First-principles data

- B4PAs2Sb in Pmm2, +1% biaxial strain in the (100) plane, other dimensions held: DFT-HSE06 calculated energy gap 1.29 eV
- GaAl4N5 in I4/m, +0.5% uniaxial strain along [001]: DD-r²SCANH calculated energy gap 5.44 eV
- Li$_{6}$BiSb in No. 123: DFT-HSE06 calculated energy gap 0.82 eV
- KAg$_{2}$PSe$_{4}$ in No. 121, on the lattice of KAg2PS4: DFT (LDA) calculated energy gap 0.63 eV
- ZnSiN$_{2}$ (zinc silicon nitride) in No. 166, at 2 GPa: HSE06@PBE calculated energy gap 3.70 eV
- Cs$_{2}$CaCd$_{2}$S$_{4}$ in No. 12, +1.2% uniaxial strain along [100]: HISS+SOC calculated energy gap 3.46 eV
- Ta$_{2}$V$_{2}$WRu in No. 99: LDA (VWN) calculated energy gap 0.00 eV
- SrTaN$_{2}$ in No. 166: HISS calculated energy gap 0.00 eV
- TiFe$_{2}$Pb in No. 225: BEEF-vdW calculated energy gap 0.00 eV
- Li$_{2}$ThSnSe$_{4}$ in No. 10: DFT-HSE06 calculated energy gap 1.32 eV
- Mo$_{3}$SnS$_{7}$Te in No. 156, +1% uniaxial strain along [1-100], other dimensions held: HSE06+D3(BJ) calculated energy gap 0.00 eV
- ordered In$_{1.25}$Ga$_{0.25}$Al$_{0.5}$O$_{3}$ in No. 1, +2% biaxial strain in the (100) plane: DFT-HSE06 calculated energy gap 3.24 eV
- ordered BeCdSe$_{1.5}$Te$_{0.5}$ in No. 6: DFT-HSE06 calculated energy gap 1.54 eV
- In5As4Sb in I-4m2, +2.4% uniaxial strain along [001]: WC calculated energy gap 0.00 eV
- ordered In$_{0.4}$Ga$_{0.4}$Al$_{0.2}$N in No. 160: PBE0 calculated energy gap 2.26 eV
- BaSbAs in No. 156: DFT-r2SCAN calculated energy gap 0.00 eV